DFT results

Task: estimate the MS2 result for CoGe$_2$NiSi$_2$ (R-3m) ((2,2) superlattice).
Answer: DOS within ~0.4 eV of E$_F$ 0.217 states/eV per atom

Task: estimate the TPSS result for CrS$_2$ (I-42d).
Answer: maximum site-projected spin moment 2.208 μB

Q: What does PBE+D3(BJ) give for a sheet of Bi$_2$SeTe$_2$?
A: The a-axis lattice constant is 4.265 Å, the nearest-neighbor distance averaged over all atoms is 3.049 Å and the thickness excluding van der Waals radii is 7.277 Å.

Task: estimate the PET-OMAD-S (machine-learned potential) result for InN.
Answer: formation enthalpy 0.0 eV/atom
When it is measured, the formation enthalpy is -4.8 kcal/mol (298 K).

Task: estimate the rev-vdW-DF2 result for PtS$_2$Se$_2$Sn (P2$_1$/m) ((2,2) superlattice).
Answer: mean atomic volume 22 Å³/atom

Q: What does HSE06 give for a sheet of CdCl$_2$ (bilayer, one layer rotated by 180°, Cl directly above Cl)?
A: The calculated smallest valence-to-conduction band gap at the same k-point is 4.962 eV.

Q: What does PBE+D3(BJ) give for a sheet of S$_2$Ta (bilayer, one layer rotated by 180°, S directly above S)?
A: The DOS within ~0.2 eV of E$_F$ is 0.486 states/eV per atom and the interlayer binding energy of the bilayer is 0.384 J/m².

Task: estimate the PBE+D3(BJ) result for a sheet of S$_2$Sn (bilayer, one layer rotated by 180°, S over deeper-lying S).
Answer: E$_{vac}$ − E$_{VBM}$ 6.7 eV

Task: estimate the PBE result for FeMgO$_8$S$_2$ (Amm2) ((2,2) superlattice).
Answer: average bond length from Mg to its 6 closest atoms 2.123 Å

Q: What does SevenNet-l3i5 (machine-learned potential) give for Bi$_2$FeO$_6$Sc (R3) ((2,2) superlattice)?
A: The mean atomic volume is 13 Å³/atom.

Task: estimate the PBE result for Ti4Al2BiSb (Pmmm) (1 + 1 superlattice).
Answer: mean atomic volume 18 Å³/atom

Task: estimate the LDA result for GeIn$_3$Mg$_3$Si (Pm) ((1,1) superlattice).
Answer: calculated E$_{gap}$ 0.0 eV

Task: estimate the MACE-MPA-0 (machine-learned potential) result for AlC$_2$CdNi$_6$ (P4/mmm) ((1,1) superlattice).
Answer: G$_H$ 62.69 GPa, Young's modulus E in the Hill approximation 168.4 GPa, Poisson's ratio ν$_H$ in the Hill approximation 0.343, speed of sound (longitudinal, polycrystalline) 5.829 km s⁻¹, speed of sound (shear waves, polycrystal) 2.846 km s⁻¹ and Debye characteristic temperature from elastic data 427.2 K

Task: estimate the rev-vdW-DF2 result for GeO$_2$Zn (P4mm) (remark: doubtful).
Answer: directional harmonic mean hole mass ⟨1/m$_h$*⟩⁻¹ 0.882 mₑ

Q: What does PBE+D3(BJ) give for a sheet of O$_3$PV (bilayer, one layer rotated by 180°, O directly above O) (remark: doubtful: the cells may be in different spin or electronic states, so their differences needn't come from the stated change)?
A: The a-axis lattice constant is 5.001 Å, the nearest-neighbor distance averaged over all atoms is 1.692 Å and the thickness excluding van der Waals radii is 8.697 Å.

Q: What does WC give for Al$_4$CuNiRhRu (Pm) ((2,2) superlattice)?
A: The DOS within ~0.4 eV of E$_F$ is 0.351 states/eV per atom.